At the HSE06 level, an O vacancy with added S near the interface of amorphous Al2O3 on amorphous InGaZnO4 (0.7 Å into the amorphous InGaZnO4 from interface 2) (remark: one site in one model; not checked against measurements) shows a binding energy with respect to atomic S (positive = exothermic binding), q = +1 → +1 of 3.84 eV and a binding energy with respect to atomic S (positive = exothermic binding), q = 0 → 0 of 4.70 eV.

According to r2SCAN, near-interfacial V_O defect with one S atom added, a-HfO2 on a-InGaZnO4 (at a depth of 0.8 Å in amorphous InGaZnO4 from interface 1) (remark: one site in one model; a nearby site is lower; a lower state of another sort isn't counted; includes a wider rearrangement of the stack; a lower structure may be missing; not checked against measurements) has a binding energy with respect to atomic S (positive = exothermic binding), q = +2 → +2 of 2.79 eV and a detachment energy of sulfur as a free atom when the Fermi level lies at the conduction band edge of amorphous InGaZnO4 of 2.79 eV.

According to HISS, a regular Si-Si bond with added S near the interface of nitrided SiO2 on Si(001) (1.2 Å into the Si from interface 1) (remark: one site in one model; not checked against measurements) has a binding energy with respect to atomic S (positive = exothermic binding), q = 0 → 0 of 3.19 eV, an energy required to remove S as a free atom with E_F at the top of the Si valence band of 3.19 eV, an energy gained on binding a free sulfur atom when the Fermi level lies at silicon mid-gap of 3.19 eV and an energy required to remove S as a free atom with E_F at the bottom of the Si conduction band of 3.19 eV.

According to HSE06, S-decorated O vacancy near the interface of amorphous SiO2 on amorphous InGaZnO4 (interface model 2) (at a depth of 1.2 Å in amorphous InGaZnO4 from interface 1) (remark: one site in one model; the defect moves or rebonds away from this site; a nearby site is lower; a lower structure may be missing; its depth differs with its charge; not checked against measurements) has a binding energy with respect to atomic S (positive = exothermic binding), q = +2 → +2 of 2.24 eV, an energy released on binding a free S atom, with the Fermi level at the valence-band maximum of amorphous InGaZnO4 of 2.24 eV and an energy gain on capture of a free S atom (positive if bound), Fermi level at the centre of the a-InGaZnO4 gap of 2.24 eV.

At the HSE06 level, near-interfacial V_O defect with one S atom added, a-HfO2 on a-In2O3 (at a depth of 2.0 Å in amorphous HfO2 from interface 1) (remark: one site in one model; a lower structure may be missing; includes a wider rearrangement of the stack; not checked against measurements) shows a binding energy with respect to atomic S (positive = exothermic binding), q = +2 → +2 of 2.69 eV and a detachment energy of sulfur as a free atom when the Fermi level lies at the conduction band edge of amorphous In2O3 of 2.69 eV.

According to r2SCAN, near-interfacial V_O defect with one S atom added, a-Al2O3 on a-InGa3Zn2O8 (at a depth of 0.3 Å in amorphous InGa3Zn2O8 from interface 1) (remark: one site in one model; includes a wider rearrangement of the stack; a lower structure may be missing; an unsure charge correction; not checked against measurements) has an energy released on binding a free S atom, with the Fermi level at the valence-band maximum of amorphous InGa3Zn2O8 of 1.97 eV.

At the r2SCAN level, near-interfacial V_O defect with one S atom added, a-Al2O3 on a-In3GaZn2O8 (at a depth of 0.4 Å in amorphous In3GaZn2O8 from interface 1) (remark: one site in one model; not checked against measurements) shows a binding energy with respect to atomic S (positive = exothermic binding), q = +1 → +1 of 3.58 eV and a binding energy with respect to atomic S (positive = exothermic binding), q = 0 → 0 of 4.27 eV.

At the r2SCAN level, an O vacancy with added S near the interface of amorphous Al2O3 on bixbyite In2O3(001) (0.1 Å into the amorphous Al2O3 from interface 1) (remark: one site in one model; a nearby site is lower; a lower state of another sort isn't counted; a lower structure may be missing; not checked against measurements) shows a binding energy with respect to atomic S (positive = exothermic binding), q = +2 → +2 of 1.14 eV, an E_b(S) (isolated-atom reference, E_F = E_V of bixbyite In2O3, positive if bound) of 1.14 eV, an energy cost of removing the bound S as a free atom with E_F at mid-gap of bixbyite-phase In2O3 of 1.14 eV and a binding energy relative to an isolated S atom with the Fermi level at the conduction band minimum of bixbyite In2O3 (positive = bound) of 2.41 eV.